Simulation summary

Within r2SCAN+U, the (100) surface of Sr3CoRuO6 [C2/c] (ending in O over SrCo, from the bulk band edges) is found to have an electron affinity of 3.14 eV.
Within r²SCAN, Al and Ga on each other's sites in GaAlP2 [P-4m2] (charge: 0) is found to have an energy to exchange two nearby atoms of -0.01 eV.
Within r2SCAN with HSE06 band edges, Li on Ho's site in Li6Ho(BO3)3 [P21/c] (remark: further charges may be stable) is found to have an emission width at 300 K (electron capture at charge -1) of 0.87 eV.
A (210) slab of zirconium monogermanide [No. 62] (terminated by Ge over Zr) was studied in r²SCAN, where its work function equals 4.12 eV.
Within r2SCAN+rVV10 with HSE06 band edges, a bromine-site vacancy (V_Br) in Br2LaS2Sb [No. 14] (4e site (0.42, 0.12, 0.37)) (remark: further charges may be stable) is found to have a transition level above valence band (+1/0) of 2.21 eV, a transition level below conduction band (+1/0) of 0.77 eV, a transition level above valence band (0/-1) of 2.35 eV and a transition level below conduction band (0/-1) of 0.64 eV.
A (11-20) slab of strontium niobium vanadium oxide (SrNbVO6) [No. 143] (terminated by O over O and O) was studied in r²SCAN, where its mean surface energy equals 0.76 J/m², its filled surface states above valence top equals 0.32 eV, its empty surface states below conduction bottom equals 0.34 eV and its mean tensile surface stress averaged over directions equals 0.6 N/m.
Within r2SCAN with HSE06 band edges, a silicon-site vacancy (V_Si) in magnesium metasilicate ilmenite (remark: further charges may be stable) is found to have a zero phonon line (electron capture at charge -3) of 3.06 eV, a relaxation energy (electron capture at charge -3) of 1.54 eV, a mean phonon energy (electron capture at charge -3) of 82 meV, a lower bound on the Huang Rhys factor (electron capture at charge -3) of 18.9, a classical barrier to nonradiative capture (electron capture at charge -3) of 0.37 eV and an emission peak if radiative (electron capture at charge -3) of 1.52 eV.
The (01-12) surface of Ca4PdO6 [R-3c] (ending in half a plane of Ca over O, from the bulk band edges) was studied in HSE06, where its ionization energy equals 4.34 eV.
MnVS4 [C2/m] was studied in r2SCAN+rVV10, where its net magnetic moment equals 0.67 μB/atom.
Chromium diffusing interstitially in zinc-blende gallium antimonide (charge state +1, unpaired electrons: 5) was studied in HSE06, where its migration barrier (in all three dimensions) equals 0.42 eV.
Within HSE06, Si on Ga's site in chalcopyrite AgGaSe2 [I-42d] is found to have a transition level above valence band (+1/0) of 1.42 eV and a transition level below conduction band (+1/0) of 0.01 eV.
A (001) slab of stibivanite-2O (O5Sb2V) (terminated by half a layer of O over half a layer of Sb, half a layer of V, half a layer of O, half a layer of O, O, half a layer of O, half a layer of V, half a layer of Sb, 2 Sb, V, 2 O, half a layer of O and 4 O) was studied in r2SCAN+U, where its tensile surface stress averaged over directions equals 0.1 N/m.
The (10-10) surface of BaZn3(BO3)2F2 [P-3] (ending in ZnF (out of ZnBF) over O, B (out of ZnBF) and O, from the bulk band edges) was studied in HSE06, where its ionization energy equals 8.58 eV.
Within r²SCAN, the (010) surface of ZrAuZnSn [Pmmm] (ending in half a plane of AuSn over ZrZn) is found to have an outer atoms move out from slab middle (Au) of -0.41 Å and an outer atoms move out from slab middle (Sn) of 0.01 Å.
A (101) slab of laurionite-type barium hydroxide iodide (terminated by I over H, from the bulk band edges) was studied in HSE06, where its ionization energy equals 6.57 eV.
Within r2SCAN with HSE06 band edges, As on P's site in Mg2Si2As3P [C2] (in the growth that favours it most) is found to have a formation energy with Fermi level at valence band top (charge 0) of 0.01 eV.
Within HSE06, sulfur incorporated on the carbon sublattice adjacent to magnesium incorporated on the silicon sublattice (S_C–Mg_Si) in 4H-silicon carbide is found to have a net spin moment (charge +1) of 1 μB and a net spin moment (charge 0) of 0 μB.
Within r²SCAN, the (001) surface of HfV2 [I4122] (ending in half a plane of V over Hf) is found to have a surface energy of 2.09 J/m2.
A (001) slab of MgN3O9 [No. 9] (terminated by 3 O over O) was studied in r²SCAN, where its work function equals 8.03 eV.
Within r²SCAN, a (10-12) slab of uranium cobalt boride (UCo4B) [No. 191] (terminated by Co over CoB) is found to have a tensile surface stress averaged over directions of 0.8 N/m.
A (010) slab of BaN8OSi6 [No. 44] (terminated by 2 N over N, from the bulk band edges) was studied in r²SCAN, where its ionization energy equals 6.19 eV.
Within r2SCAN+U, a chemically disordered alloy of Ba2V0.75Fe0.25O4 [No. 14] is found to have a volume of 17.4 Å³/atom.
Within r²SCAN, a chemically disordered alloy of CoRhMnSn [No. 225] is found to have a formation energy of -0.37 eV/atom.
Within PBE0, a silicon-site vacancy adjacent to an oxygen-site vacancy (V_Si–V_O) in hafnon (hafnium orthosilicate) (remark: the host may rearrange around v_O–v_Si(-4); v_O–v_Si(-4) may not be converged; v_O–v_Si can rearrange into a lower defect; v_Si(-4) may not be converged; v_Si can rearrange into a lower defect) is found to have a binding energy (positive if they attract) (v_O(0) + v_Si(-4) → v_O–v_Si(-4)) of -0.44 eV.
Within r²SCAN, a (101) slab of neodymium rhenium oxide (Nd3ReO7) [No. 63] (terminated by half a layer of O over O and O) is found to have a surface energy of 0.99 J/m2.
Within DD-RSH-CAM, a sulfur-site vacancy (V_S) in InPSZn [No. 160] (remark: further charges may be stable) is found to have a transition level above valence band (+2/0) of 0.77 eV and a transition level below conduction band (+2/0) of 1.18 eV.
Within r2SCAN+U, a (110) slab of barium nickel tungstate [No. 225] (terminated by 2 O over Ba2NiWO2, from the bulk band edges) is found to have an electron affinity of 2.78 eV.
A (100) slab of V3Mn2Ru intermetallic [No. 123] (terminated by half a layer of V over Mn2Ru) was studied in r²SCAN, where its outer atoms move out from slab middle (V) equals -0.08 Å.
Within r²SCAN, a (010) slab of barium calcium silicide (Ba3CaSi2) [No. 72] (terminated by Ba over Si) is found to have a surface energy of 0.52 J/m2.
A (100) slab of Ba2MgO6Te [No. 225] (terminated by half a layer of Ba over O, from the bulk band edges) was studied in HSE06, where its electron affinity equals 1.01 eV.
Within r2SCAN+rVV10, a (0001) slab of barium platinum antimonide (BaPtSb) [No. 187] (terminated by half a layer of Ba over PtSb) is found to have a tensile surface stress averaged over directions of 0.2 N/m.
The selenium self-interstitial (Se_i) in Al2Se2Te [No. 109] was studied in r2SCAN+rVV10 with HSE06 band edges, where its unpaired electrons (charge +2) equals 0.00, its unpaired electrons (charge +1) equals 1, its unpaired electrons (charge 0) equals 0.00, its unpaired electrons (charge -1) equals 1 and its unpaired electrons (charge -2) equals 0.00.